Calculated properties

Within DFT (r2SCAN), B on Si's site next to N on O's site in Si2N2O (space group Cmc21) (charge +2, C1 symmetry) (remark: the ground state's spin is unsure) is found to have a d(N–N) at the defect of 1.279 Å, a shortest B–N bond length at the defect of 1.383 Å and a total spin moment m_spin of 0 Bohr magnetons.